Computed values

When the gas-phase dissociative ionization e⁻ + NMe3 → NMe2⁺ + CH3 + 2 e⁻ (parent molecule: trimethylamine) is calculated with PBE0-D3(BJ)//ωB97X-D3(BJ) (remark: a ground state's spin is unsure; the ion is taken intact, though it has a lower isomer), the thermochemical reaction threshold ΔE(0 K) is 11.85 eV.

We ran r2SCAN-D4//ωB97X-D3(BJ) on the formation of the TaO⁺/O⁻ ion pair in electron collisions with free TaO2 molecules (remark: not checked against measurements) and found that its thermochemical reaction threshold ΔE(0 K) is 13.40 eV.

When the gas-phase dissociative electron attachment e⁻ + GaPhCl2 → GaPhCl⁻ + Cl is calculated with B2GP-PLYP-D3(BJ)//ωB97X-D3(BJ) (remark: not checked against measurements), the thermochemical reaction threshold ΔE(0 K) is 2.26 eV.

When the gas-phase dissociative electron attachment e⁻ + AlF3(NHMe2) → AlF2(NHMe2)⁻ (as loosely held pieces) + F is calculated with CCSD(T)//ωB97X-D3(BJ) (remark: not checked against measurements), the thermochemical reaction threshold ΔE(0 K) is 6.25 eV.

When the dissociative attachment process e + SeHCl → H + SeCl⁻ in the gas phase is calculated with ωB97M-V//ωB97X-D3(BJ) (remark: not checked against measurements), the thermochemical reaction threshold ΔE(0 K) is 0.58 eV.

We ran CCSD(T)//ωB97X-D3(BJ) on ion-pair dissociation of gaseous Al(OH2) into Al⁻ and H2O⁺ by electron impact (remark: not checked against measurements; a structure keeps a stray imaginary mode; the neutral has a lower form) and found that its thermochemical reaction threshold ΔE(0 K) is 12.42 eV.

When the gas-phase dissociative ionization e⁻ + Zn(NMe2)2 → Zn(NMe2) + NMe2⁺ + 2 e⁻ is calculated with PBE0-D3(BJ)//ωB97X-D3(BJ) (remark: not checked against measurements; a ground state's spin is unsure; the ion is taken intact, though it has a lower isomer), the thermochemical reaction threshold ΔE(0 K) is 11.50 eV.

We ran r2SCAN-D4//ωB97X-D3(BJ) on the gas-phase dissociative electron attachment e⁻ + Zn(iPr)2 → Zn(iPr) + iPr⁻ (remark: not checked against measurements) and found that its thermochemical reaction threshold ΔE(0 K) is 2.67 eV.

We ran ωB97M-V//ωB97X-D3(BJ) on the gas-phase ion-pair formation e⁻ + PEt3 → PEt2⁻ + C2H5⁺ + e⁻ (remark: not checked against measurements) and found that its thermochemical reaction threshold ΔE(0 K) is 10.26 eV.

We ran PBE0-D3(BJ)//ωB97X-D3(BJ) on the gas-phase dissociative electron attachment e⁻ + CrI2 → CrI⁻ + I (remark: not checked against measurements; a ground state's spin is unsure) and found that its thermochemical reaction threshold ΔE(0 K) is 1.07 eV.

When dissociative ionization of gaseous HfF4(CO) to HfF4⁺ + CO + 2e⁻ by electron impact is calculated with ωB97M-V//ωB97X-D3(BJ) (remark: not checked against measurements), the thermochemical reaction threshold ΔE(0 K) is 14.33 eV.

When the gas-phase dissociative ionization e⁻ + SiF3(NMe2) → SiF3 + NMe2⁺ + 2 e⁻ is calculated with B2GP-PLYP-D3(BJ)//ωB97X-D3(BJ) (remark: not checked against measurements; a ground state's spin is unsure; the ion is taken intact, though it has a lower isomer), the thermochemical reaction threshold ΔE(0 K) is 13.31 eV.

When dissociative ionization of gaseous ZrF3(OH) to ZrF3⁺ + OH + 2e⁻ by electron impact is calculated with CCSD(T)//ωB97X-D3(BJ) (remark: not checked against measurements), the thermochemical reaction threshold ΔE(0 K) is 13.53 eV.

When the gas-phase ion-pair formation e⁻ + WO2(NMe2)2 → WO2(NMe2)⁻ + NMe2⁺ + e⁻ is calculated with ωB97M-V//ωB97X-D3(BJ) (remark: not checked against measurements; a ground state's spin is unsure; the ion is taken intact, though it has a lower isomer), the thermochemical reaction threshold ΔE(0 K) is 10.81 eV.

When the electron-induced dipolar dissociation of gaseous P(NCO)3 into P(NCO)2⁺ and NCO⁻ is calculated with B2GP-PLYP-D3(BJ)//ωB97X-D3(BJ) (remark: not checked against measurements), the thermochemical reaction threshold ΔE(0 K) is 7.89 eV.

We ran CCSD(T)//ωB97X-D3(BJ) on electron-impact polar dissociation of PI gas to I⁻ + P⁺ (remark: not checked against measurements) and found that its thermochemical reaction threshold ΔE(0 K) is 9.56 eV.